Computed values

alpha-Al2O3 in R-3c, No. 167, vacancy-carbon pair (V_{O}–C_{Al}), charge 0, spin 1/2, about C1 symmetry, nucleus: O with 1 C at 1.47 Å and 3 Al at 1.94 to 2.13 Å, 1.47 Å from the atom with the most spin
functional: DFT-HSE06
remark: this charge is never the stable one
¹⁷O isotropic hyperfine coupling constant: -9.46 MHz
anisotropic part b of the ¹⁷O hyperfine interaction (A∥ = a_iso + 2b): -8.10 MHz
e²qQ/h for ¹⁷O: -8.73 MHz
EFG asymmetry parameter η: 0.24
site spin magnetisation (Voronoi-cell integration): 0.042 electrons
s-orbital spin population in the atom's PAW sphere: 0.001 electrons

gas-phase reaction Ge(OiPr)4 → Ge(OH)(OiPr)3 + propene
functional: ωB97M(2)//PBE0-D3(BJ)
remark: not checked against measurements
enthalpy of reaction at 298 K: 66.6 kJ/mol

HBr adsorbed on fluorinated anatase TiO2(101), with 5.2 terminal F and 5.2 bridging F per nm², coverage 0.86 per nm², intact
functional: rev-vdW-DF2//r2SCAN+rVV10
remark: not checked against measurements
E_slab+ads − E_slab − E_ads,free: -0.16 eV

fcc Cu(111) / ≈15 Å melt-quenched a-TaN / fcc Cu(111), lowest-E of 3 small samples, bottom → top, close-packed rows ∥, leads aligned
functional: DFT-r2SCAN
remark: a learned potential made the glass
electrons lost per unit area by the lower Cu (Bader analysis, negative if gained): -3.3 e/nm²
net sheet charge density of the TaN (Bader partitioning): 6.0 e/nm²
Q_Bader/A of the upper Cu: -2.7 e/nm²

shorted W(110)/t-Hf0.5Zr0.5O2(100) (P42/nmc)/W(110) capacitor, 8 cation planes thick, ordered alloy, clamped to the polar phase's lattice, pseudocubic indices, fourfold axis in the plane along the polar phase's long axis, bcc W strained to fit the film, abrupt single-domain model, at the wider of its two interfaces
functional: r2SCAN+rVV10
remark: not checked against measurements
interfacial Hf–W contact density (Hf in the film, W in the electrode): 15.1 per nm²
shortest Hf(film)–W(electrode) distance: 2.96 Å
mean contact distance d(Hf_film–W_electrode): 3.42 Å

IrF6* + Al* → IrF5* + AlF* on Ir(111)
functional: r2SCAN+rVV10//rev-vdW-DF2
remark: this method puts whole depositions too far uphill
reaction energy with each species adsorbed separately: -3.24 eV

hydrolysis of the Si–Br bond in SiH2(SiH3)–Br (a cluster model of halogen-etched silicon) in aqueous solution, 3 additional explicit water molecules, pure water, associative mechanism
functional: ωB97M-V/C-PCM//B3LYP-D4
remark: this method missed its lab check; in ωB97M-V/SMD it lies below a neighboring minimum, so is no barrier from that side
free energy of the second transition state (Si–Br bond breaking and hydrogen transfer) with respect to the isolated reactants at 25 °C: 7.6 kJ/mol

interstitial O2 in amorphous InGaZnO_x (In:Ga:Zn = 2:3:1), site beside a cavity, triplet O2 when q = 0, no metal–O bond at either end
functional: DFT-HSE06
remark: a learned potential made the glass; not checked against measurements, and a related check on crystals missed; one site in one model
effective electron–electron correlation energy U: -0.03 eV

ion-pair dissociation of gaseous AsCl into As⁺ and Cl⁻ by electron impact
functional: ωB97M-V//ωB97X-D3(BJ)
remark: not checked against measurements; an atom's spin-orbit lowering may be too small
thermochemical reaction threshold ΔE(0 K): 9.20 eV

aqueous conversion of [ScF(H2O)5]²⁺ (octahedral, singlet) to [ScF(H2O)7]²⁺ (dodecahedral, singlet), water gained or lost referenced to the liquid
functional: PBE0-D3(BJ)/SMD//B3LYP-D4 with no outer waters
remark: not checked against measurements
ΔG°(25 °C): 39.7 kJ/mol

clean TiN(100), reaction [C6H6N]* + Ru(C6H6)(chd) → [C6H6N]Ru(C6H6)* + chd (Ru(C6H6)(chd) = (benzene)(1,3-cyclohexadiene)ruthenium) at a full inhibitor layer of aniline (bound by aniline → C6H6N* + ½ H2; 4.5 per nm²), 1.78 nm² supercell, gas pressure 10 Pa
functional: transition-state theory on optB88-vdW//r2SCAN+rVV10
remark: not checked against measurements; from a constrained structure, not a true saddle; the final products' energy is unknown; with estimated vibrations
lg(r_net / s⁻¹) per site, competing pathways excluded, T = 150 °C: -58.8
lg(r_net / s⁻¹) per site, competing pathways excluded, T = 250 °C: -47.8
lg(r_net / s⁻¹) per site, competing pathways excluded, T = 350 °C: -40.3

free-standing (001) slab of tetragonal (P42/nmc) Hf0.5Zr0.5O2 with 6 cation layers, hkl relative to a 3.6 Å × 3.6 Å × 5.2 Å cell, alternating Hf and Zr cation planes, each surface covered with 2 NH3 per 26 Å² cell
functional: one-shot HSE06 on r2SCAN+rVV10 orbitals and geometries
remark: not checked against measurements; it may have no barrier to the lower form; sensitive to the arrangement of H; only metastable
ionisation potential shift relative to the clean slab (measured from the bulk valence band maximum, averaged over the two faces): -3.53 eV

the gas-phase dissociative electron attachment e⁻ + WOCl4(OH2) → WCl4(OH2)⁻ + O
functional: B2GP-PLYP-D3(BJ)//ωB97X-D3(BJ)
remark: not checked against measurements
thermochemical reaction threshold ΔE(0 K): 4.25 eV

a Si dangling bond (backed by three O) near the interface of SiO2 on Si0.75Ge0.25(110) strained to Si, 4.3 Å into the amorphous SiO2 from interface 2, total charge 0, reaction: Si• + H2 → Si-H + H
functional: HISS
remark: one path at one site in one model; the reactants have a lower arrangement; the same calculation in HSE06 missed its lab check
E_a,fwd: 0.24 eV

amorphous phase of In-Ga-Zn-O with 1:1:4 cation stoichiometry, O atom (bonded to 2 In and 1 Ga; 2.98 Å from the defect) at interstitial H (charge +1; as a hydroxyl; nearest metals Zn at 2.5 Å, Zn at 2.5 Å, In at 2.6 Å, Zn at 2.7 Å and In at 2.7 Å)
functional: LAK on r2SCAN geometries
remark: such values missed their lab check; a learned potential made the glass; includes a lasting rearrangement of the glass
¹⁷O QCC (C_Q): 3.66 MHz

cubic Y2O3 in Ia-3, No. 206, hafnium on the yttrium site (Hf_{Y}), ground-state configuration in each charge state
functional: DD-r2SCAN
remark: the supercell may bias an open shell's anisotropy; not checked against measurements
min. slope of formation energy vs. (001) biaxial tensile strain across orientational variants of the defect, charge 0: 44 meV/%
maximum dE_f/dε over defect orientations for biaxial tensile strain in the (001) plane, charge state 0: 56 meV/%
rate of change of the formation energy with uniaxial-stress tensile strain along [110], q = 0, lowest value over orientations: 0 meV/%
strain derivative of the defect formation energy for uniaxial stress along [110] (tensile strain positive), charge state 0, maximum over defect orientations: 42 meV/%

surface decomposition of CH3CHCH* to CH3CCH* + H* on the Al termination of Al3Ti(110)
functional: rev-vdW-DF2
remark: not checked against measurements
reaction energy with each species adsorbed separately: -0.03 eV

InGaZnO4 in P2/m, Sc on Ga's site, Ga and Zn ordered in rows, charge 0
functional: DFT-r2SCAN
remark: such values missed their lab check
initial-state O 1s core-level binding energy shift relative to the pristine crystal, averaged over 3 atoms at 2.0 Å from the defect center (lower value of 2 inequivalent site types at that distance): -0.25 eV
initial-state ΔE_B(O 1s) w.r.t. perfect crystal (one atom at r = 2.0 Å from defect center, higher-valued of 2 site types at this r): -0.18 eV
initial-state O 1s core-level shift ΔE_B with respect to the perfect crystal for the atom at 2.2 Å from the defect centre: -0.04 eV
ΔE_B(O 1s) relative to the perfect crystal (initial state, mean of 2 atoms 4.0 Å from the defect centre): -0.06 eV

ZnEt2 adsorbed on fluorinated monoclinic ZrO2(-111), with 18.0 F per nm², molecular adsorbate, areal density 0.75 nm⁻²
functional: r2SCAN+rVV10
remark: the surface is metastable, as it has a lower form; a bond of the surface opens
surface deformation energy: 0.30 eV
molecular deformation energy on adsorption: 0.07 eV
interaction energy between the deformed adsorbate and the deformed surface: -1.02 eV
nonlocal dispersion component of E_ads: -0.44 eV

Si2ON2 in Cmc2_1, No. 36, chromium on the silicon site (Cr_{Si})
functional: DFT-r2SCAN
closest chromium–oxygen distance, charge state +1: 1.71 Å
Cr displacement from the ideal lattice site, charge state +1: 0.04 Å
closest chromium–oxygen distance, charge state 0: 1.74 Å
Cr displacement from the ideal lattice site, charge state 0: 0.10 Å
closest chromium–oxygen distance, charge state -1: 1.85 Å
Cr displacement from the ideal lattice site, charge state -1: 0.21 Å

amorphous Ga-Zn-O (Ga:Zn = 1:1) containing one interstitial H2 molecule, mean across sites adjacent to voids
functional: HSE06 + transition-state theory with r2SCAN prefactors
remark: a learned potential made the glass; not checked against measurements
log₁₀(k/s⁻¹) of the lowest-barrier H2 migration hop at 100 °C, q = 0: 1.6
log₁₀(k/s⁻¹) of the lowest-barrier H2 migration hop at 250 °C, q = 0: 4.6
log₁₀(k/s⁻¹) of the lowest-barrier H2 migration hop at 400 °C, q = 0: 6.3

the gas-phase dissociative electron attachment e⁻ + Ta(O)Me2 → Ta(O)Me⁻ + CH3
functional: B2GP-PLYP-D3(BJ)//ωB97X-D3(BJ)
remark: not checked against measurements
thermochemical reaction threshold ΔE(0 K): 2.14 eV

ordered Sc0.125Al0.875N in Cm, No. 8, interstitial ruthenium (Ru_{i}), ordered alloy, chemical potentials referenced to the elemental phases
functional: DFT-HSE06
remark: a lower state may be missing; not converged with the cell's size; a hybrid suits this metal reservoir poorly; not checked against measurements
E_form at the VBM (q = -1): 10.62 eV
E_form at the VBM (q = -2): 15.05 eV

4H-SiC(0001), with one H on each top Si atom, after adsorbing 6.1 HCl per nm², cell area 0.98 nm²
functional: RPBE//r2SCAN+rVV10
remark: a rebuilt layer, which a real surface needn't reach; on the hexagonally stacked one of this polytype's two terraces; r2SCAN+rVV10 missed its lab check on level shifts
shift of the vacuum level from the unmodified surface, relative to the potential deep in the slab: 0.14 eV